First-principles data

crystal	space group	case	functional	result
SbVS4	P6_3/mmc, no. 194	no spin	PBE+D3(BJ)	calculated band gap 0.00 eV
ordered W0.5Mo0.5O3	Cmcm, no. 63	-	LDA	volume 13.6 Å³/atom